According to r2SCAN+U, Mg3VO4 (I4/mmm) has a calculated minimum direct band gap of 2.38 eV. According to r²SCAN, the (101) surface of Gd2AsO5 (P4/n) has a γ_surf of 0.86 J/m^2. According to r2SCAN+DMFT at 600 K with a fixed double counting, paramagnetic, with an assumed rate for phonons, CoFe5 (P4/mmm, no. 123) has a DMFT resistivity at 600 K of 69 micro-ohm cm and a paramagnetic DMFT Seebeck coefficient at 600 K of -1 μV/K. According to linear response in PBEsol, YRhGa (Pnma) has an electron-phonon coupling constant of 0.53. At the r2SCAN+rVV10 level, CuMg2AlSe4 (Pmn21) shows a shear modulus of 21 GPa and a modulus of elasticity of 56 GPa. At the r²SCAN level, the (101) facet of Al2ZnLi3 (I41/amd, no. 141) shows a γ_surf of 0.89 J/m^2. According to r2SCANh, BaGe2O5 (C2/c) has a calculated minimum direct band gap of 3.92 eV and a mass density of 5.86 g/cc. At the r²SCAN level, AuSr2Sb (Fm-3m, no. 225) shows a formation energy of -1.07 eV per atom.